thermal ALD of RuAl on Al-terminated RuAl(100) from Ru(C6H6)(chd), then Al(CH3)3, then H2, doses: 10 Pa for 2 s then 100 Pa for 10 s then 100 Pa for 10 s, with 5 s purges, chd: 1,3-cyclohexadiene / a mean-field microkinetic model on optB88-vdW//rev-vdW-DF2 (worse than guessing on published processes) (remark: this model missed its lab check; growth from the precursor alone may be false; the model has no sink for the precursor's carbon, so any that stays limits growth; no growth of RuAl, with solid C favoured; that may be false, as this functional puts deposition too far uphill; not yet steady) / net Al growth per cycle (200 °C): 0.011 atoms/nm² / net Ru growth per cycle (200 °C): 0.00 atoms/nm² / net Al growth per cycle (300 °C): 0.024 atoms/nm² / net Ru growth per cycle (300 °C): 0.00 atoms/nm²
low-density a-InGaZnO4 model with ρ = 5.53 g·cm⁻³, O atom (bonded to 1 In, 2 Ga and 1 Zn at 1.88 to 2.23 Å), quenched structure 2, no defects / DFT-r2SCAN (remark: such values missed their lab check; a learned potential made the glass) / quadrupole coupling C_Q of ¹⁷O: 2.90 MHz / field-gradient asymmetry η: 0.66
(10-14)-oriented CoCl2 surface, reaction Co* + Cl* + Hacac(g) → Co(acac)* + HCl(g) at a top Co atom (originally bonded to 5 Cl), 1.49 nm² surface cell / rev-vdW-DF2//r2SCAN+rVV10 (remark: not checked against measurements) / reaction energy of the ligand's uptake: 0.27 eV
surface reaction SiH3N(CH3)2_ad → SiH2N(CH3)2_ad + H_ad on Si-terminated MoSi2(112) (tetragonal phase) in the presence of 12.1 coadsorbed O per nm², surface cell area 1.24 nm² / rev-vdW-DF2 (remark: the layer has a lower arrangement that the search missed; the surface itself rearranges; may include a further rebuilding of the surface) / Si-H distance in the transition state (breaking bond): 1.88 Å / magnitude of the transition state's imaginary frequency (rigid slab): 169 cm-1 / net Bader charge on the adsorbate in the transition state: 0.01 e / zero-point correction to the forward barrier: -0.08 eV
SiHMe(OEt)2 adsorbed on hydroxylated α-Al2O3(0001), with 15.3 bridging OH per nm², undissociated, 0.73 molecules/nm² / r2SCAN+rVV10 / shortest hydrogen bond (O-H···O, from the surface's H to the acceptor): 1.92 Å / largest change in Si-O bond length on adsorption: 0.018 Å / largest change in C-O bond length on adsorption: 0.016 Å
amorphous Ga2O3, O atom (bonded to 4 Ga; 2.47 Å from the defect) at interstitial H (charge -1; as H on metal; nearest metals Ga at 1.6 Å, Ga at 2.8 Å, Ga at 2.9 Å, Ga at 3.0 Å and Ga at 3.2 Å) / LAK on r2SCAN geometries (remark: such values missed their lab check; a learned potential made the glass; usually not the lowest form at this charge) / quadrupole coupling C_Q of ¹⁷O: 3.85 MHz
reaction TaCl4(OAc)(g) + e⁻ → TaCl3(OAc)(g) + Cl⁻(g) / ωB97M-V//ωB97X-D3(BJ) (remark: not checked against measurements) / thermochemical threshold energy at 0 K: 0.19 eV
bixbyite In2O3, pair made of N at the O position and interstitial H, lowest-energy configuration for each charge state / DFT-HSE06 (remark: the pair may not be bound; the supercell may bias an open shell's anisotropy; not checked against measurements) / lowest principal value of the elastic dipole (positive if it expands the crystal) (charge +3, Fermi level at the valence band top): 10.0 eV / middle principal value of the elastic dipole (positive if it expands the crystal) (charge +3, Fermi level at the valence band top): 14.9 eV / highest principal value of the elastic dipole (positive if it expands the crystal) (charge +3, Fermi level at the valence band top): 19.7 eV
PdSi (Pnma), Pd on Si's site paired with one Si vacancy / RPBE + transition-state theory with r2SCAN vibrations (remark: the same calculation in r2SCAN missed its lab check on diffusion in compounds) / log10 of the defect's own diffusion coefficient in cm²/s at 300 °C (along b): -7.3
bare (110) face of molybdenum, reaction Mo(CO)6 → Mo(CO)5* + CO* at a full inhibitor layer of (dimethylamino)trimethylsilane (bound by SiMe3(NMe2) → SiC5H14N* + ½ H2; 2.0 per nm²), less one molecule per cell,, 1.54 nm² supercell / r2SCAN+rVV10 (remark: not checked against measurements) / reaction energy (from the separated reactants to the adsorbed products): -6.07 eV
GaP (F-43m), substitutional Be solute on the Ga site at a coherent (111) twin boundary, rotational twin, defect charge q = -1 / HSE06 on r2SCAN geometries (VASP) (remark: not checked against measurements; uncertain by about 0.005 eV from the potential step across the fault) / segregation energy (on the site nearest the fault plane, negative if bound, from the side of the polar fault on which the guest's energy is lower): 0.029 eV / segregation energy (on the lowest site near the fault, negative if bound, from the side of the polar fault on which the guest's energy is lower): 0.001 eV
amorphous SiOC (9 at.% C, no H, modeled as Si42C10O64), one CO molecule, lowest-energy site in one cell, centered 3.23 Å from the nearest atom of the pristine glass, shortest contact C–O 3.12 Å / r2SCAN on r2SCAN+rVV10 geometries (remark: not checked against measurements; the glass is a bond-switching model; for the intact gas, which may also react with the glass) / solution energy (from the free gas, negative if bound): -0.12 eV
SiBr3Cl(ads) on TaSi2(10-12) with Si termination / RPBE//rev-vdW-DF2 (remark: the same calculation in rev-vdW-DF2 missed its lab check) / adsorption energy (negative if bound): 0.27 eV / formation energy (against HCl(g), SiH4(g), HBr(g) and H2(g)): -2.39 eV
Ru(OH)F4* → RuF4* + OH* on Ru(0001) / RPBE//rev-vdW-DF2 (remark: this method puts whole depositions too far uphill) / reaction energy (each species adsorbed separately): -0.01 eV
dissociation step *cyclo[C(CH2CH3)(SiH3)CHCHCHCH] → *EtC5H4 + *SiH3 on Ni2Si(100) (δ phase, Ni-terminated, axes b < a < c) / rev-vdW-DF2 (remark: not checked against measurements) / reaction energy (each species adsorbed separately): -0.63 eV
butanal adsorbed on 4H-SiC(0001), with one OH on each top Si atom, undissociated, 1.02 molecules/nm² / r2SCAN+rVV10 (remark: an idealized termination) / deformation energy of the surface: 0.14 eV / deformation energy of the adsorbate: 0.01 eV / interaction energy of the deformed adsorbate and surface: -0.64 eV / nonlocal dispersion term of the adsorption energy: -0.30 eV